{"formula": "InTiTaO6", "sg": "Pc", "case": "temperature: 300, bands: hse06, carriers: holes, doping: 19", "xc": "phonons at Γ and the response to a field (r2SCAN)", "ε_static as supplied to AMSET": 55.7, "effective polar-optical-phonon (POP) energy [meV]": 62}
{"formula": "CaCuGa3", "sg": "#107", "xc": "r2SCAN", "solar absorptance of a flat surface [%]": 35, "plasmonic figure of merit −ε′/ε″ at 800 nm": 0.06, "optical reflectivity at a wavelength of 800 nm [%]": 59, "daylight transmittance at a film thickness of 10 nm [%]": 25, "difference in %R between polarizations (λ = 800 nm) [points]": 11, "ratio of the second-largest to the largest principal plasma energy": 1}
{"formula": "Na3Ba3Bi2Sb", "sg": "#189", "xc": "r2SCAN+rVV10", "CBM effective mass [m_e]": 0.37}
{"formula": "CrP2", "sg": "#12", "xc": "r2SCAN", "magnetic moment [μB per atom]": 0.00}
{"formula": "2H-LiNbS2", "sg": "P63/mmc", "xc": "r2SCAN+rVV10", "D_calc [g/cc]": 4.34, "energy above the lowest-energy combination of other phases [meV atom⁻¹]": -66, "cohesive energy [eV/atom]": 5.16}
{"formula": "KNaAl2H8", "sg": "R-3m", "xc": "r2SCAN+rVV10", "volume [Å^3/atom]": 13.2}
{"formula": "LiNbO3-type ZnTiO3", "sg": "#161", "xc": "r2SCAN, for one domain at 0 K", "abs(d_33) [pC/N]": 11.0}
{"formula": "LaSiH", "sg": "#63", "xc": "r2SCAN+rVV10", "current spin polarization (I_maj − I_min)/(I_maj + I_min) [%]": 0.0, "rms Fermi velocity [10⁵ m/s]": 5.47, "smallest unscreened plasma frequency for any polarisation direction [eV]": 2.24, "ρλ [10⁻¹⁶ Ω m²]": 41.5, "ρλ figure of merit along the optimum axis [10⁻¹⁶ Ω m²]": 33.0, "product of bulk resistivity and mean free path along the least favourable axis [10⁻¹⁶ Ω m²]": 51.9}
{"formula": "ordered ZnTe0.5Se0.5", "sg": "#160", "xc": "r2SCAN+rVV10", "formation enthalpy [eV/atom]": -0.65}
{"formula": "LiCoTaSe4", "sg": "#160", "xc": "PBEsol", "magnetic moment [μB per atom]": 0.00}
{"formula": "LiPtH", "sg": "#123", "xc": "r2SCAN", "magnetic moment [μB per atom]": 0.00}
{"formula": "Cu2MoTe4", "sg": "#121", "xc": "an independent-particle absorption spectrum (r2SCAN+rVV10, shifted to HSE06's gap)", "maximum theoretical power conversion efficiency (PCE) of a solar absorber layer 100 nm thick [%]": 15.9, "birefringence Δn at 589 nm": 0.122, "n(589 nm)": 4.04, "theoretical blueshift of the optical absorption onset from the electronic band gap [eV]": 0.24}
{"formula": "Cs2AgYCl6", "sg": "#225", "xc": "r2SCAN, of the electrons alone, at long wavelengths", "refractive index anisotropy (Δn)": 0.000, "index of refraction": 1.740}
{"formula": "Ti4NiH5", "sg": "#44", "xc": "r2SCAN", "magnetic moment [μB per atom]": 0.00}
{"formula": "GaSi6SCl", "sg": "#156", "case": "temperature: 300, bands: hse06, carriers: electrons, doping: 19", "xc": "perturbation theory (r2SCAN)", "high-frequency dielectric constant used as input to AMSET": 7.9}
{"formula": "K3Ag3P2", "sg": "#166", "xc": "r2SCAN", "D_calc [g/cc]": 3.95, "energy above the lowest-energy combination of other phases [meV atom⁻¹]": -42, "cohesive energy [eV/atom]": 2.65}